DFT results

Compound & Symmetry & Method & Remark & Result \\
\hline
tetragonal InGaAs2(100) [zincblende (110)]/orthorhombic AgCu2PS4(110) & - & r2SCAN+rVV10 & - & work of separation 0.369 J/m²; shortest distance across 2.51 Å; interface dipole -0.264 eV \\
tetragonal SnO(001)/cubic BaO(100) & - & r2SCAN+rVV10 & - & work of separation 0.282 J/m²; shortest distance across 3.85 Å; interface dipole 0.453 eV \\
Cd4TeSe3 & Pmm2 & hybrid DFT (HSE06) & - & calculated band gap 1.28 eV \\
cubic CdSe(111)A/corundum-type Cr2O3(0001) & - & r2SCAN+rVV10 & - & work of separation 0.736 J/m²; shortest distance across 2.35 Å; interface dipole 0.246 eV \\
tetragonal Sr2TiO4(001)/cubic CdS(100) & - & r2SCAN+rVV10 & - & work of separation 0.829 J/m²; shortest distance across 2.16 Å; interface dipole -2.22 eV \\
BiOBr/PtTeS bilayer & - & HSE06 with r2SCAN's spin-orbit shift & - & calculated lower sheet's gap 1.23 eV; calculated upper sheet's gap 3.08 eV \\
hexagonal CuScO2(11-20)/orthorhombic Bi2SiO5(100) & - & r2SCAN+rVV10 & - & shortest distance across 2.19 Å; interface dipole -1.02 eV \\
orthorhombic BaB2Se6(001)/orthorhombic GeSe(001) & - & r2SCAN+rVV10 & - & work of separation 0.241 J/m²; shortest distance across 2.73 Å; interface dipole 0.0982 eV \\
Pm-3m YZn(100) on R-3m LiCoO2(10-14) & - & r2SCAN+rVV10 & this method failed a lab check: work of separation & work of separation 3.12 J/m² \\
hexagonal NbN(10-10)/orthorhombic FeSe2(101) & - & r2SCAN+rVV10 & - & shortest distance across 2.86 Å; interface dipole 0.573 eV \\
trigonal Ag2F(01-11)/cubic HfO2(111) & - & r2SCAN+rVV10 & - & shortest distance across 2.05 Å; interface dipole -0.476 eV \\
H-phase Ti2AlN(10-10)/hexagonal GaN(10-10) & - & r2SCAN+rVV10 with HSE06 band edges & this method failed a lab check: a barrier's change between two metals on one substrate & electron barrier 1.02 eV; hole barrier 2.18 eV \\
Ti(0001)/ML arsenene & - & r2SCAN+rVV10 & the sheet didn't stay whole & unrelaxed work of separation 4.39 J/m²; spacing 1.92 Å; work function of the contact 4.57 eV; change of vacuum level on adding the sheet -0.119 eV \\
In0.25Al0.75N/Al0.25Ga0.75N on GaN(0001) & - & HSE06+SOC & this method failed a lab check: barrier for holes & hole barrier from the first layer into the second -0.0690 eV \\
α-Tl(0001)/cubic CdTe(111)B & - & r2SCAN+rVV10 & this method failed a lab check: work of separation & work of separation 0.676 J/m² \\
PdIn on an InAlP2(001) substrate & - & DFT (r2SCAN) & - & interface energy 0.784 J/m² \\
epsilon1-Cu3Ge & - & r2SCAN+rVV10 & - & net moment 0.00 μB per atom \\
rhombohedral NaBiO3(0001)/cubic Ge(100) & - & r2SCAN+rVV10 & - & work of separation 2.63 J/m²; shortest distance across 1.76 Å; interface dipole -0.994 eV \\
orthorhombic Ir2Si(100)/orthorhombic perovskite BaTiO3(100) & - & r2SCAN+rVV10 with HSE06 band edges & this method failed a lab check: a barrier's change between two metals on one substrate & electron barrier 0.574 eV; hole barrier 2.94 eV \\
YSi on a CdSe(10-10) substrate & - & r2SCAN with HSE06 band edges & this method failed a lab check: a barrier's change between two contacts on one III–V crystal; this method failed a lab check: a barrier's change between two nitrides or other such compounds on Si or Ge & electron barrier -0.455 eV; hole barrier 1.87 eV \\
I41/amd TiO2(101) on Fm-3m UN2(110) & - & r2SCAN+rVV10 with HSE06 band edges & - & valence offset (film less substrate) -1.94 eV; conduction offset (film less substrate) 0.307 eV \\
orthorhombic Pd3Te2(010)/cubic YNiBi(110) & - & r2SCAN+rVV10 & this method failed a lab check: work of separation & work of separation 1.95 J/m² \\
cubic VN(100)/hexagonal YSF(10-10) & - & r2SCAN+rVV10 & this method failed a lab check: work of separation & work of separation 0.688 J/m² \\
Ga0.8125In0.1875As/In0.3125Ga0.6875As0.375P0.625 heterojunction, (001) orientation, at the in-plane lattice constant of In0.375Al0.625As & - & HSE06+SOC & - & electron barrier from the first layer into the second 0.262 eV; hole barrier from the first layer into the second 0.158 eV; calculated first layer's gap 0.780 eV; calculated second layer's gap 1.20 eV \\
cubic K2O(111)/cubic ZnSe(110) heterojunction & - & r2SCAN+rVV10 with HSE06 band edges & - & valence offset (film less substrate) 1.89 eV; conduction offset (film less substrate) 2.76 eV \\
GaSb/AlSb0.875As0.125 heterojunction, (001) orientation, at the in-plane lattice constant of GaSb & - & HSE06+SOC & - & electron barrier from the first layer into the second 0.406 eV; hole barrier from the first layer into the second 0.513 eV; calculated first layer's gap 0.589 eV; calculated second layer's gap 1.51 eV \\
In0.9375Al0.0625As0.6875Sb0.3125/In0.3125Ga0.6875As0.1875Sb0.8125 heterojunction, (001) orientation, at the in-plane lattice constant of In0.25Ga0.75Sb & - & HSE06+SOC & - & electron barrier from the first layer into the second 0.373 eV; hole barrier from the first layer into the second -0.282 eV; calculated first layer's gap 0.0751 eV; calculated second layer's gap 0.166 eV \\
trigonal Ge2Sb2Te5(0001)/monoclinic BiVO4(010) & - & r2SCAN+rVV10 & - & work of separation 0.325 J/m²; shortest distance across 3.11 Å; interface dipole -0.528 eV \\
hexagonal Pt2Si3(10-10)/fcc Cu(110), fit 4 & - & r2SCAN+rVV10 & - & work of separation 2.89 J/m²; shortest distance across 2.29 Å; contact potential 0.376 eV \\
hexagonal MoS2(0001)/tetragonal MgF2(100), fit 2 & - & r2SCAN+rVV10 & - & work of separation 0.197 J/m²; shortest distance across 3.01 Å; interface dipole 0.0204 eV \\
CdW/a-Al2O3 gate stack & - & DFT (r2SCAN) & a learned potential made the glass; this method failed a lab check: effective work function on HfO₂ & effective work function 3.93 eV \\
Mn5Si3-type Ti5Si3(10-10)/tetragonal BaO2(001) & - & r2SCAN+rVV10 with HSE06 band edges & this method failed a lab check: a barrier's change between two metals on one substrate & electron barrier 1.41 eV; hole barrier 2.45 eV \\